DFT results

We ran DFT-LDA on Ca4Cl5F3 in P-43m (remark: doubtful: the cell and its end members may not have kept one structure) and found that its mixing energy relative to CaF2 and CaCl2 in the Fm-3m structure is 212.5 meV per atom.